Computed values

- amorphous Ga-Zn mixed oxide with a molar Ga-to-Zn ratio of 5:1, O atom (bonded to 2 Ga and 1 Zn; 3.88 Å from the defect) at an O vacancy with one H 2.4 Å away (charge -1; as H on metal; the missing O was bonded to 3 Ga; the metals nearest to the vacant site are Ga at 1.5 Å, Ga at 1.7 Å, Ga at 2.1 Å, Ga at 3.1 Å and Zn at 3.4 Å): r2SCAN (remark: such values missed their lab check; a learned potential made the glass; metals trap two of the electrons) nuclear quadrupole coupling constant C_Q of ¹⁷O 5.82 MHz, η (EFG) 0.26
- amorphous In-Ga mixed oxide with a molar In-to-Ga ratio of 2:1, O atom (bonded to 3 In; 2.69 Å from the defect) at an O vacancy (charge +2; the missing O was bonded to 2 In and 1 Ga; nearest metals In at 2.2 Å, In at 2.2 Å, Ga at 2.9 Å, In at 3.1 Å and Ga at 3.2 Å): HSE06 on r2SCAN geometries (remark: such values missed their lab check; a learned potential made the glass) nuclear quadrupole coupling constant C_Q of ¹⁷O 5.58 MHz
- amorphous Ga-Zn mixed oxide with a molar Ga-to-Zn ratio of 1:1, O atom (bonded to 2 Ga and 1 Zn at 1.84 to 1.97 Å) (the higher in coupling of 2 such), defect-free, quenched sample 5: HSE06 on r2SCAN geometries (remark: such values missed their lab check; a learned potential made the glass) nuclear quadrupole coupling constant C_Q of ¹⁷O 5.09 MHz
- amorphous In-Ga mixed oxide with a molar In-to-Ga ratio of 1:2, O atom (bonded to 3 In at 2.10 to 2.16 Å), defect-free, quenched sample 5: HSE06 on r2SCAN geometries (remark: such values missed their lab check; a learned potential made the glass) nuclear quadrupole coupling constant C_Q of ¹⁷O 5.57 MHz
- amorphous In-Zn mixed oxide with a molar In-to-Zn ratio of 1:2, O atom (neighbours Zn at 1.88 Å (which has 3 O), Zn at 1.99 Å (4 O), Zn at 2.14 Å (4 O), In at 2.20 Å (6 O); 3.05 Å from the defect) at an O vacancy (charge +2; the missing O was bonded to 4 Zn; nearest metals Zn at 2.0 Å, Zn at 2.1 Å, Zn at 2.3 Å, Zn at 2.5 Å and Zn at 3.5 Å): HSE06 on r2SCAN geometries (remark: such values missed their lab check; a learned potential made the glass; includes a lasting rearrangement of the glass) nuclear quadrupole coupling constant C_Q of ¹⁷O -1.91 MHz, η (EFG) 0.70
- amorphous In-Ga mixed oxide with a molar In-to-Ga ratio of 3:1, O atom (bonded to 3 In and 1 Ga; 4.00 Å from the defect) at interstitial H (charge -1; as H on metal; nearest metals Ga at 1.7 Å, In at 2.3 Å, Ga at 2.9 Å, Ga at 3.2 Å and In at 3.3 Å): r2SCAN (remark: such values missed their lab check; a learned potential made the glass; usually not the lowest form at this charge) nuclear quadrupole coupling constant C_Q of ¹⁷O -2.56 MHz, η (EFG) 0.85
- amorphous 1:3:2 indium-gallium-zinc oxide, O atom (bonded to 1 Ga and 3 Zn; 2.95 Å from the defect) at an O vacancy holding one H (charge -1; as H on metal; the missing O was bonded to 2 Ga and 1 Zn; nearest metals Ga at 1.5 Å, Ga at 1.6 Å, Zn at 2.0 Å, Ga at 3.5 Å and Zn at 3.5 Å): LAK on r2SCAN geometries (remark: such values missed their lab check; a learned potential made the glass; metals trap two of the electrons, and in HSE06 such forms are almost never as stable as charge +1; the sign means little, as η is near 1) nuclear quadrupole coupling constant C_Q of ¹⁷O 3.23 MHz
- amorphous In-Zn mixed oxide with a molar In-to-Zn ratio of 2:1, O atom (bonded to 3 In and 1 Zn at 2.04 to 2.24 Å), defect-free, quenched sample 3: HSE06 on r2SCAN geometries (remark: such values missed their lab check; a learned potential made the glass) nuclear quadrupole coupling constant C_Q of ¹⁷O -1.50 MHz
- amorphous 1:4:1 indium-gallium-zinc oxide, O atom (bonded to 1 In and 2 Ga; 3.07 Å from the defect) at an O vacancy holding one H (charge +1; as H on metal; the missing O was bonded to 2 Ga and 1 Zn; nearest metals Ga at 1.7 Å, Ga at 2.2 Å, Zn at 2.7 Å, Ga at 2.9 Å and Ga at 3.5 Å): r2SCAN (remark: such values missed their lab check; a learned potential made the glass) nuclear quadrupole coupling constant C_Q of ¹⁷O 4.57 MHz, η (EFG) 0.32
- amorphous In-Ga oxide (In:Ga = 1:1), O atom (bonded to 4 In; to 2 In and 1 Ga without the defect; 2.53 Å from the defect) at interstitial H (charge -1; as H on metal; nearest metals Ga at 1.8 Å, In at 1.9 Å, In at 3.0 Å, In at 3.6 Å and In at 3.7 Å): r2SCAN (remark: such values missed their lab check; a learned potential made the glass; usually not the lowest form at this charge; includes a lasting rearrangement of the glass; the sign means little, as η is near 1) nuclear quadrupole coupling constant C_Q of ¹⁷O -1.22 MHz, η (EFG) 0.95
- amorphous Ga-Zn mixed oxide with a molar Ga-to-Zn ratio of 2:1, O atom (bonded to 2 Ga and 1 Zn at 1.82 to 1.97 Å), defect-free, quenched sample 4: HSE06 on r2SCAN geometries (remark: such values missed their lab check; a learned potential made the glass) nuclear quadrupole coupling constant C_Q of ¹⁷O 6.25 MHz
- amorphous 1:3:6 indium-gallium-zinc oxide, O atom (bonded to 2 Ga and 1 Zn; 2.97 Å from the defect) at an O vacancy with one H 3.7 Å away (charge -1; as H on metal; the missing O was bonded to 1 Ga and 3 Zn; the metals nearest to the vacant site are Ga at 1.3 Å, Ga at 1.7 Å, Zn at 2.3 Å, Zn at 3.3 Å and Zn at 3.4 Å): LAK on r2SCAN geometries (remark: such values missed their lab check; a learned potential made the glass; metals trap two of the electrons, and in HSE06 such forms are almost never as stable as charge +1) nuclear quadrupole coupling constant C_Q of ¹⁷O 4.36 MHz
- amorphous 10:1:1 indium-gallium-zinc oxide, O atom (bonded to 3 In; 3.52 Å from the defect) at interstitial H (charge -1; as H on metal; nearest metals In at 1.8 Å, In at 2.6 Å, In at 2.9 Å, In at 3.0 Å and In at 3.1 Å): HSE06 on r2SCAN geometries (remark: such values missed their lab check; a learned potential made the glass; the structure isn't a minimum in HSE06; usually not the lowest form at this charge) nuclear quadrupole coupling constant C_Q of ¹⁷O 4.41 MHz
- amorphous 3:2:1 indium-gallium-zinc oxide, O atom (bonded to 3 In and 1 Zn; 3.84 Å from the defect) at an O vacancy holding one H (charge +1; as H on metal; the missing O was bonded to 2 In, 1 Ga and 1 Zn; nearest metals In at 2.0 Å, In at 2.1 Å, Ga at 2.7 Å, Zn at 2.9 Å and Zn at 3.0 Å): r2SCAN (remark: such values missed their lab check; a learned potential made the glass) nuclear quadrupole coupling constant C_Q of ¹⁷O 5.31 MHz, η (EFG) 0.03
- amorphous Ga-Zn mixed oxide with a molar Ga-to-Zn ratio of 1:5, O atom (bonded to 1 Ga and 3 Zn; 3.16 Å from the defect) at an O vacancy holding one H (charge -1; as H on metal; the missing O was bonded to 1 Ga and 3 Zn; nearest metals Ga at 1.6 Å, Zn at 1.7 Å, Zn at 2.1 Å, Zn at 2.2 Å and Zn at 3.0 Å): LAK on r2SCAN geometries (remark: such values missed their lab check; a learned potential made the glass; it may ionize in a larger cell; metals trap two of the electrons, and in HSE06 such forms are almost never as stable as charge +1) nuclear quadrupole coupling constant C_Q of ¹⁷O -2.20 MHz
- amorphous 2:1:3 indium-gallium-zinc oxide, O atom (bonded to 1 In, 1 Ga and 2 Zn at 1.90 to 2.18 Å), defect-free, quenched sample 5: HSE06 on r2SCAN geometries (remark: such values missed their lab check; a learned potential made the glass; the sign means little, as η is near 1) nuclear quadrupole coupling constant C_Q of ¹⁷O 1.78 MHz